{"formula": "elementary step SiBrCH3* → CH3* + SiBr* over Si/Ti-terminated C54-TiSi2(131) with lattice axes ordered a < b < c", "xc": "rev-vdW-DF2", "remark": "the saddle has no imaginary mode on a rigid slab; the barrier may be too low, as DFT didn't follow the whole path", "C–Si distance in the transition state, breaking bond [Å]": 3.16, "q_Bader(ads) at the TS [e]": -0.78, "zero-point energy contribution to the forward activation barrier [eV]": -0.08}